## a 4-layer stack of BN in Ab Bc Ca Ab stacking, sites lettered from the bottom, anions in capitals
HSE06-D3(BJ) on r2SCAN+rVV10 geometries results
remark: not checked against measurements
electrostatic potential offset between vacuum plateaus (top minus bottom): 343.3 mV
2D sheet polarization normal to the plane (positive toward the top): 3.040 pC/m

## an antiparallel bilayer of CdI2-type PbCl2 on InSe in AbbA AcB stacking, sites lettered from the bottom, anions in capitals, strained to a common lattice
optB86b-vdW results
remark: not checked against measurements
electrostatic potential offset between vacuum plateaus (top minus bottom): 34.0 mV

## AbC AcB-stacked antiparallel bilayer ZrSe2, under -2% biaxial strain, stacking listed bottom to top, anions in uppercase
HSE06-D3(BJ) on r2SCAN+rVV10 geometries results
remark: not checked against measurements
electrostatic potential offset between vacuum plateaus (top minus bottom): 68.9 mV

## a parallel bilayer of SnS2 on ZrS2 in AbC BcA stacking, sites lettered from the bottom, anions in capitals, strained to a common lattice
HSE06-D3(BJ) on r2SCAN+rVV10 geometries results
remark: not checked against measurements
electrostatic potential offset between vacuum plateaus (top minus bottom): -40.6 mV

## parallel bilayer of ZrS2 on H-MoTe2 in AbA AbC stacking, stacking listed bottom to top, anions in uppercase, layers strained to a common in-plane lattice constant
rev-vdW-DF2 results
remark: not checked against measurements; rough, as the gap is nearly or fully closed
electrostatic potential offset between vacuum plateaus (top minus bottom): -480.4 mV

## a parallel bilayer of SnS2 on HfS2 in AbC BcA stacking, sites lettered from the bottom, anions in capitals, strained to a common lattice
rev-vdW-DF2 results
remark: not checked against measurements
electrostatic potential offset between vacuum plateaus (top minus bottom): -78.3 mV
interlayer shear mode (SM) frequency for rigid layers: 13.4 cm⁻¹
interlayer breathing mode frequency in the rigid-layer approximation: 31.8 cm⁻¹

## R-type WS2 homobilayer with AbA BcB stacking, out-of-plane pressure of 0.5 GPa, stacking labeled bottom to top, anions in uppercase
optB86b-vdW results
remark: not checked against measurements
electrostatic potential offset between vacuum plateaus (top minus bottom): -65.4 mV
interlayer shear mode (SM) frequency for rigid layers: 18.8 cm⁻¹
interlayer breathing mode frequency in the rigid-layer approximation: 32.0 cm⁻¹
K-point splitting of the top two valence bands: 74 meV
avg. ESP at upper-layer atoms minus avg. ESP at lower-layer atoms: -64.3 mV

## a bilayer of MoSSe (Se-Mo-S from the bottom) on WSe2 in AbA BcB stacking, sites lettered from the bottom, anions in capitals, strained to a common lattice
HSE06-D3(BJ) on r2SCAN+rVV10 geometries results
remark: not checked against measurements
electrostatic potential offset between vacuum plateaus (top minus bottom): -835.8 mV

## an antiparallel bilayer of SnS2 in AbC AcB stacking, at +2% biaxial strain, sites lettered from the bottom, anions in capitals
optB86b-vdW results
remark: not checked against measurements
electrostatic potential offset between vacuum plateaus (top minus bottom): 25.1 mV
interlayer shear mode (SM) frequency for rigid layers: 21.6 cm⁻¹
interlayer breathing mode frequency in the rigid-layer approximation: 32.8 cm⁻¹
avg. ESP at upper-layer atoms minus avg. ESP at lower-layer atoms: 25.1 mV

## a bilayer of WSSe (S-W-Se from the bottom) on WSe2 midway between AbA BaB and AbA CbC stacking, sites lettered from the bottom, anions in capitals, strained to a common lattice
rev-vdW-DF2 results
remark: not checked against measurements
electrostatic potential offset between vacuum plateaus (top minus bottom): 635.5 mV

## R-type MoS2 homobilayer with AbA BcB stacking, under -4% biaxial strain, stacking listed bottom to top, anions in uppercase
rev-vdW-DF2 results
remark: not checked against measurements
electrostatic potential offset between vacuum plateaus (top minus bottom): -46.9 mV
interlayer shear mode (SM) frequency for rigid layers: 21.2 cm⁻¹
interlayer breathing mode frequency in the rigid-layer approximation: 35.8 cm⁻¹
K-point splitting of the top two valence bands: 51 meV
avg. ESP at upper-layer atoms minus avg. ESP at lower-layer atoms: -44.7 mV

## AbbA BccB stacking configuration of a parallel InSe bilayer, under -2% biaxial strain, stacking listed bottom to top, anions in uppercase
optB86b-vdW results
remark: not checked against measurements
electrostatic potential offset between vacuum plateaus (top minus bottom): -15.5 mV
interlayer shear mode (SM) frequency for rigid layers: 12.4 cm⁻¹
interlayer breathing mode frequency in the rigid-layer approximation: 22.8 cm⁻¹
avg. ESP at upper-layer atoms minus avg. ESP at lower-layer atoms: -14.9 mV

## AbbA CbA structure of the antiparallel (AP) bilayer with PtS2 above GaS, stacking listed bottom to top, anions in uppercase, layers strained to a common in-plane lattice constant
HSE06-D3(BJ) on r2SCAN+rVV10 geometries results
remark: not checked against measurements
electrostatic potential offset between vacuum plateaus (top minus bottom): -136.8 mV

## stack of α-In2Se3-type In2S3 (fourfold side down), α-In2Se3-type In2S3 (fourfold side down) and α-In2Se3-type In2S3 (fourfold side up) (bottom to top) in AbBcA BaAcB AcBbA stacking, stacking sequence read from the bottom up, capital letters denote anions
LDA results
remark: not checked against measurements; rough, as the gap is nearly or fully closed
electrostatic potential offset between vacuum plateaus (top minus bottom): -1091.0 mV
2D sheet polarization normal to the plane (positive toward the top): -9.660 pC/m

## stack of α-In2Se3-type Ga2Se3 (fourfold side up), α-In2Se3-type Ga2Se3 (fourfold side down) and α-In2Se3-type Ga2Se3 (fourfold side down) (bottom to top) in AcBbA BaAcB AbBcA stacking, stacking sequence read from the bottom up, capital letters denote anions
LDA results
remark: not checked against measurements; rough, as the gap is nearly or fully closed
electrostatic potential offset between vacuum plateaus (top minus bottom): -770.5 mV
2D sheet polarization normal to the plane (positive toward the top): -6.822 pC/m

## bilayer of α-In2Se3 (fourfold side down) in AbBcA AbBcA stacking, stacking sequence read from the bottom up, capital letters denote anions
optB86b-vdW results
remark: not checked against measurements; rough, as the gap is nearly or fully closed; a layer's own planes slip at some shifts, so it may keep its form only by symmetry
electrostatic potential offset between vacuum plateaus (top minus bottom): -1886.5 mV

## bilayer of MoSSe (S-Mo-Se from the bottom) on MoSe2 in AbA AcA stacking, stacking listed bottom to top, anions in uppercase, layers strained to a common in-plane lattice constant
rev-vdW-DF2 results
remark: not checked against measurements
electrostatic potential offset between vacuum plateaus (top minus bottom): 665.6 mV

## bilayer of WSSe (S-W-Se from the bottom) on MoSSe (Se-Mo-S from the bottom) midway between AbA BcB and AbA CaC stacking, stacking listed bottom to top, anions in uppercase, layers strained to a common in-plane lattice constant
HSE06-D3(BJ) on r2SCAN+rVV10 geometries results
remark: not checked against measurements
electrostatic potential offset between vacuum plateaus (top minus bottom): -11.3 mV

## bilayer of H-MoSTe (Te-Mo-S from the bottom) on WSe2 in AbA BcB stacking, stacking listed bottom to top, anions in uppercase, layers strained to a common in-plane lattice constant
optB86b-vdW results
remark: not checked against measurements
electrostatic potential offset between vacuum plateaus (top minus bottom): -1412.0 mV
interlayer shear mode (SM) frequency for rigid layers: 14.3 cm⁻¹
interlayer breathing mode frequency in the rigid-layer approximation: 26.4 cm⁻¹

## R-type WSe2 homobilayer with AbA BcB stacking, out-of-plane pressure of 0.5 GPa, stacking labeled bottom to top, anions in uppercase
HSE06-D3(BJ) on r2SCAN+rVV10 geometries results
remark: not checked against measurements
electrostatic potential offset between vacuum plateaus (top minus bottom): -51.4 mV

## parallel bilayer of HfS2 on GaS midway between AbbA BcA and AbbA CaB stacking, stacking listed bottom to top, anions in uppercase, layers strained to a common in-plane lattice constant
rev-vdW-DF2 results
remark: not checked against measurements
electrostatic potential offset between vacuum plateaus (top minus bottom): -26.7 mV

## bilayer of α-In2Se3-type Ga2S3 (fourfold side down) in AbBcA CaAbC stacking, stacking sequence read from the bottom up, capital letters denote anions
optB86b-vdW results
remark: not checked against measurements
electrostatic potential offset between vacuum plateaus (top minus bottom): -2802.5 mV
interlayer shear mode (SM) frequency for rigid layers: 15.0 cm⁻¹
interlayer breathing mode frequency in the rigid-layer approximation: 29.5 cm⁻¹

## AbA-BaB-stacked bilayer of Janus H-WSTe (Te-W-S, bottom to top) on WSe2, stacking listed bottom to top, anions in uppercase, layers strained to a common in-plane lattice constant
rev-vdW-DF2 in Quantum ESPRESSO on VASP's geometries results
remark: not checked against measurements; a Janus layer's step is sensitive to this code's pseudopotentials
electrostatic potential offset between vacuum plateaus (top minus bottom): -1259.3 mV

## antiparallel bilayer of H-WTe2 on H-MoTe2 in AbA CbC stacking, stacking listed bottom to top, anions in uppercase, layers strained to a common in-plane lattice constant
optB86b-vdW results
remark: not checked against measurements
electrostatic potential offset between vacuum plateaus (top minus bottom): 41.0 mV
interlayer shear mode (SM) frequency for rigid layers: 8.9 cm⁻¹
interlayer breathing mode frequency in the rigid-layer approximation: 20.8 cm⁻¹

## a parallel bilayer of GaSe-type AlS on H-MoTe2 in AbA BccB stacking, sites lettered from the bottom, anions in capitals, strained to a common lattice
optB86b-vdW results
remark: not checked against measurements
electrostatic potential offset between vacuum plateaus (top minus bottom): 58.8 mV
interlayer shear mode (SM) frequency for rigid layers: 18.7 cm⁻¹
interlayer breathing mode frequency in the rigid-layer approximation: 33.1 cm⁻¹

## an antiparallel bilayer of PtS2 in AbC AcB stacking, at -4% biaxial strain, sites lettered from the bottom, anions in capitals
rev-vdW-DF2 results
remark: not checked against measurements
electrostatic potential offset between vacuum plateaus (top minus bottom): 91.0 mV
interlayer shear mode (SM) frequency for rigid layers: 18.3 cm⁻¹
interlayer breathing mode frequency in the rigid-layer approximation: 27.7 cm⁻¹
avg. ESP at upper-layer atoms minus avg. ESP at lower-layer atoms: 83.1 mV

## 4-layer-thick MoSe2 sheet with an AbA-BcB-CaC-AbA stacking arrangement, stacking sequence read from the bottom up, capital letters denote anions
HSE06-D3(BJ) on r2SCAN+rVV10 geometries results
remark: not checked against measurements
electrostatic potential offset between vacuum plateaus (top minus bottom): -143.1 mV
2D sheet polarization normal to the plane (positive toward the top): -1.267 pC/m

## parallel bilayer of SnS2 on H-MoTe2 in AbA CaB stacking, stacking listed bottom to top, anions in uppercase, layers strained to a common in-plane lattice constant
optB86b-vdW results
remark: not checked against measurements; rough, as the gap is nearly or fully closed
electrostatic potential offset between vacuum plateaus (top minus bottom): -211.8 mV
interlayer shear mode (SM) frequency for rigid layers: 13.0 cm⁻¹
interlayer breathing mode frequency in the rigid-layer approximation: 27.0 cm⁻¹

## anti-aligned CdBr2-on-InSe bilayer in the AbbA BaC registry, stacking listed bottom to top, anions in uppercase, layers strained to a common in-plane lattice constant
HSE06-D3(BJ) on r2SCAN+rVV10 geometries results
remark: not checked against measurements
electrostatic potential offset between vacuum plateaus (top minus bottom): 60.7 mV

## a parallel bilayer of PtSe2 on ZrS2 in AbC CaB stacking, sites lettered from the bottom, anions in capitals, strained to a common lattice
rev-vdW-DF2 results
remark: not checked against measurements
electrostatic potential offset between vacuum plateaus (top minus bottom): 173.1 mV

## bilayer of WSSe (S-W-Se from the bottom) in AbA CaC stacking, stacking sequence read from the bottom up, capital letters denote anions
HSE06-D3(BJ) on r2SCAN+rVV10 geometries results
remark: not checked against measurements
electrostatic potential offset between vacuum plateaus (top minus bottom): 1488.1 mV

## vdW heterobilayer with MoSe2 as the bottom layer and H-MoSTe as the top layer (S-Mo-Te, S at the interface) in AbA CbC registry, stacking listed bottom to top, anions in uppercase, layers strained to a common in-plane lattice constant
HSE06-D3(BJ) on r2SCAN+rVV10 geometries results
remark: not checked against measurements
electrostatic potential offset between vacuum plateaus (top minus bottom): 1508.7 mV